Calculated properties

With PET-OMAD-S (machine-learned potential), we obtain for zinc blende ZnS in F-43m, No. 216 a relative energy E_rel vs. the R3m (form 1) polymorph of -0.64 meV atom⁻¹.
With Stillinger-Weber (force field), we obtain for rhombohedral cadmium sulphide in R3m, No. 160 (started as R3m (form 2)) a relative energy E_rel vs. the R3m (form 1) polymorph of 0.00 meV atom⁻¹.